Simulation summary

r2SCAN+rVV10, for the best-conducting or the mean polarisation run on CuGaHf2Sb2 in P-4m2 finished: lowest plasmon resonance energy (max-conductivity or avg. polarization) = 16.95 eV
vdW-DF3-opt2 run on PbGe2S3 in Cmc21 finished: formation energy per atom = -0.4 eV per atom
isotropic Eliashberg theory in PBEsol run on BaMg2 in Fd-3m finished: isotropic Eliashberg Tc = 4.6 K
DFT-PBEsol run on CaInSn2 in P4/mmm finished: net magnetization = 0.0 μB per atom
HSE06, on the structure from r2SCAN+rVV10, of the electrons alone, at long wavelengths run on BeF4K2 in Pnma finished: n (HSE06) = 1.382, HSE06 birefringence = 0.007
DFT-HSE06 run on Ca2IN in P6_3/mmc finished: calculated VBM–CBM gap = 3.4 eV
DFT-HSE06 run on AlO6SnSrTa in R3m finished: calculated smallest direct gap = 3.88 eV
r2SCAN+D4 run on H2Se4TiZn in P-1 finished: net magnetization = 0.0 μB per atom